DFT results

Mg-doped Σ5 (210)[001] symmetric tilt grain boundary in fcc Rh, taking the place of rhodium atoms, 1.24 solute atoms per square nanometre
functional: PBEsol + Landauer transport
remark: the same calculation in r2SCAN missed its lab check on pure metals' clean boundaries; may not be converged
ΔγGB (specific resistance change from the clean GB): 0.061 fΩ m²
AR: 0.379 fΩ m²
mean electron reflection probability: 47.0 %
specific Landauer conductance (per unit area): 1.240 ×10¹⁵ S/m²

S substituting for Al at the Σ3 (111)[11̄0] symmetric tilt grain boundary in CsCl-type NiAl, GB solute coverage = 1.76 atoms nm⁻²
functional: r2SCAN + Landauer transport
remark: this method missed its lab check on pure metals' clean boundaries; may not be converged
ΔγGB (specific resistance change from the clean GB): 0.196 fΩ m²
AR: 0.895 fΩ m²
mean electron reflection probability: 49.2 %
specific Landauer conductance (per unit area): 0.5492 ×10¹⁵ S/m²

C solute in an interstitial site of the asymmetric Σ17 (61.9°) (1 5̄ 5)/(7̄ 1̄ 1) grain boundary of bcc Mo, site 14 of 64, sorted from most to least stable with an ML potential, 0.71 solute atoms nm⁻²
functional: PBEsol + Landauer transport
remark: the same calculation in r2SCAN missed its lab check on pure metals' clean boundaries
ΔγGB (specific resistance change from the clean GB): 0.040 fΩ m²
AR: 0.938 fΩ m²
⟨R⟩ for electrons impinging from the (1 5̄ 5) grain: 52.7 %
⟨R⟩ for electrons impinging from the (7̄ 1̄ 1) grain: 55.0 %
specific Landauer conductance (per unit area): 0.5739 ×10¹⁵ S/m²

P at the symmetric Σ9 (221)[11̄0] tilt GB in Cu (fcc), taking the place of copper atoms, 5.21 solute atoms per square nanometre
functional: LAK + Landauer transport
remark: the same calculation in r2SCAN missed its lab check on pure metals' clean boundaries; may not be converged
ΔγGB (specific resistance change from the clean GB): 0.34 fΩ m²
AR: 0.594 fΩ m²
mean electron reflection probability: 40.3 %
specific Landauer conductance (per unit area): 0.6783 ×10¹⁵ S/m²

Al substituting for Ru at the asymmetric 35.4° grain boundary (1 -4 1)/(-11 -4 5) (Σ27) in CsCl-type RuAl, lowest arrangement found, 1.77 antisite atoms per nm²
functional: r2SCAN + Landauer transport
remark: this method missed its lab check on pure metals' clean boundaries; includes any change in the boundary's own structure
ΔγGB (specific resistance change from the clean GB): -0.062 fΩ m²

Ta at the (101̄2)[12̄10] symmetric tilt grain boundary in hcp Ru, taking the place of ruthenium atoms, 5.84 solute atoms per square nanometre
functional: PBEsol + Landauer transport
remark: the same calculation in r2SCAN missed its lab check on pure metals' clean boundaries; may not be converged
ΔγGB (specific resistance change from the clean GB): 0.072 fΩ m²
AR: 0.616 fΩ m²
mean electron reflection probability: 51.6 %
specific Landauer conductance (per unit area): 0.8374 ×10¹⁵ S/m²

Cu at the Σ11 [11̄0] symmetric tilt grain boundary with (113) boundary plane in fcc Ir, taking the place of iridium atoms, 8.16 solute atoms per square nanometre
functional: PBEsol + spin-orbit coupling + Landauer transport
remark: the same calculation in r2SCAN missed its lab check on pure metals' clean boundaries; may not be converged
ΔγGB (specific resistance change from the clean GB): 0.257 fΩ m²
AR: 0.585 fΩ m²
mean electron reflection probability: 53.1 %
specific Landauer conductance (per unit area): 0.9081 ×10¹⁵ S/m²